compound & symmetry & case & theory & result \\
\hline
orthorhombic NbTaSb$_2$ & Imm2 & - & PET-OMAD-S (machine-learned potential) & lowest optical phonon frequency at Γ (imaginary shown as negative) 109.7 cm-1 \\
2H-WSSe & P63mc & -2% biaxial strain in the (0001) plane & PBE+D3(BJ) & lowest optical phonon frequency at Γ (imaginary shown as negative) 29.35 cm-1; average high-frequency dielectric constant 12.45; long-wavelength index of refraction (isotropic average) 3.529 \\
tetragonal HfSc$_2$CaO$_6$ & P4/mmm & - & SevenNet-0 (machine-learned potential) & lowest optical phonon frequency at Γ (imaginary shown as negative) -277.9 cm-1 \\
hexagonal AlTa$_6$SiC$_4$ & P$\bar{6}$m2 & - & PET-OMAD-S (machine-learned potential) & lowest optical phonon frequency at Γ (imaginary shown as negative) 52.51 cm-1 \\